Simulation summary

When an O atom (bonded to 3 Hf at 2.05 to 2.11 Å; 2.5 Å from the defect's centre; 3.3 Å into the monoclinic HfO2(001) from the electrode's outer plane) at interstitial O (0.9 Å outside the electrode's outer plane) in a stack of m-phase HfO2(001) film between TiN(111) contacts is calculated with LAK ΔSCF on r²SCAN geometries (remark: atoms' shifts narrowly missed their lab check; one small model of the interface; the oxide's binding energies are probably too high), the O 1s XPS peak position in binding energy (E_F = 0, calibrated to one measured peak) is 531.28 eV.

We ran RPBE//rev-vdW-DF2 on CHC(a) → C2(a) + H(a) on the Al-terminated (100) face of NiAl and found that its energy barrier for the surface reaction from the adsorbed initial state is 1.26 eV.